DFT results

compound & space group & case & theory & remark & result \\
\hline
AuCuPdZr & Pmmm & - & PBEsol & - & volume 16 Å³/atom \\
CdZn4SeTe4 & R3m & +2.4% biaxial strain in the (10-10) plane, other dimensions held & HSE06 & - & calculated band gap 1.1 eV \\
OZn & P3m1 & biaxially strained by +2.4% in the (0001) plane, cell otherwise fixed & r²SCAN & - & energy relative to the unstrained cell 13.89 meV/atom; mean in-plane stress, positive in tension 7.495 GPa \\
AgCuGePbS3Se & P1 & - & WC & doubtful & electron effective mass 0.43 m_e \\